Simulation summary

Formula	Case	Theory	Remark	Vibrational zero-point energy of the vapour relative to the solid [kJ mol⁻¹]
solid C3H12BN (SMILES [BH3-][NH2+]CCC)	molecular crystal, space group P21/c, Z = 4 in the primitive cell	rev-vdW-DF2	this method missed its lab check on differences between like compounds	-4.1
solid C4HF10Sb (SMILES FC(F)(F)[C](F)(F)[SbH][C](F)(F)C(F)(F)F)	molecular crystal, space group P21/c, 4 formula units per primitive cell, an ordered model of a disordered crystal	rev-vdW-DF2	this method missed its lab check on differences between like compounds	-1.5
the sublimation 1/2 Ga2(C7H10F6NO2)2(Me)4(s) → GaC9F6H16NO2(g) (C7H10F6NO2 has SMILES COCCNCC([O-])(C(F)(F)F)C(F)(F)F)	molecular crystal, space group P21/c, 2 formula units per primitive cell, hypothetical packing copied from the In analogue	rev-vdW-DF2	this method missed its lab check on differences between like compounds; the molecule's bonds changed as the crystal relaxed, so its structure may be wrong	-5.4